In experiments on NaCl (Fm-3m), the static permittivity is 5.62 (rock-salt). DFT-PBE predicts that halite (NaCl) has a static relative permittivity of 6.